DFT results

r2SCAN+rVV10 run on unsupported 6-cation-layer ZrO₂ (1̄11) slab cleaved from the monoclinic P21/c phase, strontium doping in the innermost layers, 1 Sr in place of Zr plus 1 O vacancy per 44 Å², bare surfaces (remark: not checked against measurements) finished: solution energy relative to rock-salt SrO and monoclinic ZrO₂ = 1.532 eV per Sr, abs. change in face-to-face E_vac offset (doped vs. undoped) = 0.04 eV